Compound & Symmetry & Functional & Remark & top zone-centre optical mode [1/cm] \\
\hline
NiB$_{2}$ & No. 59 & hybrid DFT (HSE06) & without LO-TO splitting & 935 \\